Calculated properties

r²SCAN+rVV10 gives the (100) surface of Gd3GaO (Pm-3m) a surface energy per unit area of 1.18 J/m^2.
r²SCAN+rVV10 predicts that the (101) surface of Ba3MgTl (Pmc21) has a surface energy per unit area of 0.52 J/m^2.
r²SCAN+rVV10 gives the (01-2) surface of CuZn3InS5 (P1) a surface energy per unit area of 0.63 J/m^2.
r2SCAN predicts that the (001) surface of Na6UMo4O18 (P-1) has a surface energy per unit area of 0.24 J/m^2.
r2SCAN predicts that the (10-10) surface of VCr3Ga2C2 (P3m1) (spin-paired calculation) has a surface energy per unit area of 1.91 J/m^2.
PBEsol gives the (001) surface of tetragonal Nb4N3 a surface energy per unit area of 1.94 J/m^2.
r2SCAN gives the (33-1) surface of Cd11In(CN2)12 (C2/m) a surface energy per unit area of 0.27 J/m^2.
r2SCAN predicts that the (010) surface of TiVIr2 (Cmcm) has a surface energy per unit area of 2.95 J/m^2.
r2SCAN predicts that the (01-11) surface of Sc3ZnGa2 (P-3m1) has a surface energy per unit area of 1.46 J/m^2.
r2SCAN predicts that the (012) surface of MoFeSi (Pnma) has a surface energy per unit area of 2.37 J/m^2.
r2SCAN predicts that the (01-12) surface of LaYO2 (R-3m) has a surface energy per unit area of 0.72 J/m^2.
r2SCAN predicts that the (110) surface of Nb48GaSi15 (P1) has a surface energy per unit area of 2.19 J/m^2.
r²SCAN+rVV10 gives the (311) surface of ZrGe2O6 (Pbcn) a surface energy per unit area of 1.51 J/m^2.
r2SCAN gives the (041) surface of Ca3Au2Bi2 (Cmmm) a surface energy per unit area of 0.66 J/m^2.
r2SCAN predicts that the (11-20) surface of Mn3Co2 (R-3m) has a surface energy per unit area of 2.19 J/m^2.
r2SCAN gives the (116) surface of Ti4VGa3 (I4/mmm) a surface energy per unit area of 2.12 J/m^2.